BaZnOS (barium zinc oxysulfide) (space group Cmcm) by DFT (r2SCAN) -> formation energy -2.06 eV atom⁻¹
monoclinic gallia by DFT-PBE -> formation energy -1.81 eV atom⁻¹ [lab value: formation enthalpy = -1089.1 kJ/mol (monoclinic, 298 K)]
orthorhombic calcium zirconium oxide (space group Pnma) by r²SCANh -> formation energy -3.62 eV atom⁻¹ [lab value: formation enthalpy = -1765.2 kJ/mol (298 K)]
Nb$_2$K$_4$S$_{11}$ (space group Pca2$_1$) by PBE0 -> formation energy -1.03 eV atom⁻¹